Simulation summary

HSE run on Cu3NpBr8 in R-3m, rhombohedral finished: computed energy gap = 0.00 eV